Computed values

Compound & Symmetry & Case & Functional & Remark & Result \\
\hline
VNiSi & F-43m & (110) surface, 3.9 Å film & PBE & - & ⟨d$_{NN}$⟩ 2.269 Å; slab thickness between the outermost nuclei 1.961 Å; separation of the closest pair of atoms 2.226 Å \\
orthorhombic S1 Se1 Zn2 & Pmc2$_{1}$, #26 & (010) surface, thickness t = 20.2 Å & PBEsol & - & ⟨d$_{NN}$⟩ 2.343 Å; slab thickness between the outermost nuclei 18.32 Å; separation of the closest pair of atoms 2.303 Å \\
rhombohedral As2 Ga2 In3 P3 & R3m, #160 & (11$\bar{2}$0) surface, thickness t = 8.2 Å & PBEsol & - & ⟨d$_{NN}$⟩ 2.463 Å; slab thickness between the outermost nuclei 7.114 Å; separation of the closest pair of atoms 2.337 Å \\
orthorhombic Pd3 Pt2 & Immm, #71 & (001) surface, thickness t = 13.9 Å & PBE & - & ⟨d$_{NN}$⟩ 2.745 Å; slab thickness between the outermost nuclei 12.38 Å; separation of the closest pair of atoms 2.720 Å \\
matlockite-type BaFI & - & (100) surface, thickness t = 9.2 Å & PBEsol & - & ⟨d$_{NN}$⟩ 2.875 Å; slab thickness between the outermost nuclei 7.295 Å; separation of the closest pair of atoms 2.544 Å \\
monoclinic In2 Se1 Te1 & Cm, #8 & isolated sheet, 2-layer stack & r2SCAN+D3(BJ) & - & ⟨d$_{NN}$⟩ 2.710 Å; thickness t measured between outermost atomic centres 14.48 Å; mean interlayer distance 8.781 Å \\
rock-salt TiC & Fm-3m & (001) surface, 4.3 Å film & PBEsol & - & ⟨d$_{NN}$⟩ 2.093 Å; slab thickness between the outermost nuclei 2.164 Å; separation of the closest pair of atoms 2.093 Å \\
Au1 Mg3 & - & (0001) slab, about 13 Å thick, with silver in place of the outermost magnesium & PBE & - & ⟨d$_{NN}$⟩ 2.705 Å; thickness t measured between outermost atomic centres 11.07 Å; d$_{NN}$ between a substituted site and the rest of the film 2.696 Å \\
rutile VO2 & P42/mnm & (100) surface, 6.9 Å film & PBE & - & ⟨d$_{NN}$⟩ 1.838 Å; slab thickness between the outermost nuclei 6.527 Å; separation of the closest pair of atoms 1.783 Å \\
cubic Nb1 Ru2 Ti1 & Fm$\bar{3}$m, #225 & (110) surface, thickness t = 6.6 Å & PBEsol & - & ⟨d$_{NN}$⟩ 2.617 Å; slab thickness between the outermost nuclei 4.487 Å; separation of the closest pair of atoms 2.548 Å \\
4H-Ag & P63/mmc & (0001) surface, 4.7 Å film & r2SCAN & - & ⟨d$_{NN}$⟩ 2.906 Å; slab thickness between the outermost nuclei 2.393 Å; separation of the closest pair of atoms 2.906 Å \\
W2B & I4/mcm & (101) surface, 3.6 Å film & PBEsol & - & ⟨d$_{NN}$⟩ 2.163 Å; slab thickness between the outermost nuclei 2.102 Å; separation of the closest pair of atoms 1.951 Å \\
orthorhombic Ge2 Pt1 Zr1 & Pmn2$_{1}$, #31 & (010) surface, thickness t = 18.6 Å & PBEsol & - & ⟨d$_{NN}$⟩ 2.588 Å; slab thickness between the outermost nuclei 17.12 Å; separation of the closest pair of atoms 2.499 Å \\
brookite (TiO$_{2}$) & - & (010) surface, thickness t = 4.6 Å & PBE & - & ⟨d$_{NN}$⟩ 1.829 Å; slab thickness between the outermost nuclei 3.969 Å; separation of the closest pair of atoms 1.815 Å \\
orthorhombic Cr1 Si6 Ta2 & C222, #21 & (001) surface, thickness t = 19.4 Å & PBEsol & doubtful & ⟨d$_{NN}$⟩ 2.492 Å; slab thickness between the outermost nuclei 17.17 Å; separation of the closest pair of atoms 2.433 Å \\
hexagonal Hf2 S1 & P6$_{3}$/mmc, #194 & (10$\bar{1}$0) surface, thickness t = 5.9 Å & PBE & - & ⟨d$_{NN}$⟩ 2.542 Å; slab thickness between the outermost nuclei 4.479 Å; separation of the closest pair of atoms 2.510 Å \\
monoclinic Mo1 S2 Se2 W1 & Cm, #8 & isolated sheet, 2-layer stack & PBE+D3(BJ) & - & ⟨d$_{NN}$⟩ 2.444 Å; thickness t measured between outermost atomic centres 9.661 Å; mean interlayer distance 6.267 Å \\
cubic Cl1 Rb1 & Pm$\bar{3}$m, #221 & (110) surface, thickness t = 16.5 Å & PBEsol & - & ⟨d$_{NN}$⟩ 3.343 Å; slab thickness between the outermost nuclei 13.72 Å; separation of the closest pair of atoms 3.318 Å \\
monoclinic Rh1 Si1 & P2$_{1}$/c, #14 & (001) surface, thickness t = 7.7 Å & PBE & - & ⟨d$_{NN}$⟩ 2.415 Å; slab thickness between the outermost nuclei 5.661 Å; separation of the closest pair of atoms 2.394 Å \\
trigonal Be1 S3 Zn2 & P3m1, #156 & (11$\bar{2}$0) surface, thickness t = 3.7 Å & r2SCAN & - & ⟨d$_{NN}$⟩ 2.128 Å; slab thickness between the outermost nuclei 2.315 Å; separation of the closest pair of atoms 2.004 Å \\
monoclinic Ge1 Ni1 Pd1 Si1 & P2$_{1}$/m, #11 & (010) surface, thickness t = 3.4 Å & PBEsol & - & ⟨d$_{NN}$⟩ 2.231 Å; slab thickness between the outermost nuclei 2.080 Å; separation of the closest pair of atoms 2.165 Å \\
2H beta-GaSe & - & isolated sheet, 1-layer & PBE+D3(BJ) & - & ⟨d$_{NN}$⟩ 2.462 Å; thickness t measured between outermost atomic centres 4.811 Å; unit-cell parameter a 3.772 Å \\
cubic Al1 Co1 Cu1 & F$\bar{4}$3m, #216 & (110) surface, thickness t = 3.9 Å & PBEsol & - & ⟨d$_{NN}$⟩ 2.366 Å; slab thickness between the outermost nuclei 2.636 Å; separation of the closest pair of atoms 2.357 Å \\
η-AuSn4 & Ccce & (001) surface, 9.8 Å film & PBE & - & ⟨d$_{NN}$⟩ 2.827 Å; slab thickness between the outermost nuclei 8.848 Å; separation of the closest pair of atoms 2.769 Å \\
half-Heusler NiZnSb & - & (110) surface, thickness t = 10.3 Å & PBEsol & - & ⟨d$_{NN}$⟩ 2.487 Å; slab thickness between the outermost nuclei 8.498 Å; separation of the closest pair of atoms 2.409 Å \\
monoclinic B8 Cr1 Fe1 & P2/m, #10 & (110) surface, thickness t = 9.9 Å & PBE & doubtful & ⟨d$_{NN}$⟩ 1.750 Å; slab thickness between the outermost nuclei 8.446 Å; separation of the closest pair of atoms 1.633 Å \\
tetragonal C3 Nb1 Ta2 & I4/mmm, #139 & (001) surface, thickness t = 20.2 Å & PBE & - & ⟨d$_{NN}$⟩ 2.196 Å; slab thickness between the outermost nuclei 18.07 Å; separation of the closest pair of atoms 2.083 Å \\
orthorhombic Se2 Ti9 & Pbam, #55 & (010) surface, thickness t = 15.3 Å & PBEsol & - & ⟨d$_{NN}$⟩ 2.628 Å; slab thickness between the outermost nuclei 13.82 Å; separation of the closest pair of atoms 2.565 Å \\
rhombohedral Cd1 Pb1 Te2 & R$\bar{3}$m, #166 & (11$\bar{2}$0) surface, thickness t = 4.4 Å & LDA & - & ⟨d$_{NN}$⟩ 2.803 Å; slab thickness between the outermost nuclei 2.400 Å; separation of the closest pair of atoms 2.754 Å \\
tetragonal Li4 O4 W1 & I4/m, #87 & (101) surface, thickness t = 8.8 Å & PBE & - & ⟨d$_{NN}$⟩ 1.890 Å; slab thickness between the outermost nuclei 7.579 Å; separation of the closest pair of atoms 1.872 Å \\
B20 NiSi & - & (001) surface, thickness t = 6.8 Å & PBE & - & ⟨d$_{NN}$⟩ 2.325 Å; slab thickness between the outermost nuclei 5.356 Å; separation of the closest pair of atoms 2.293 Å \\
Mn2AlSb & P21 & (001) surface, 9.9 Å film & PBE & - & ⟨d$_{NN}$⟩ 2.583 Å; slab thickness between the outermost nuclei 9.276 Å; separation of the closest pair of atoms 2.535 Å \\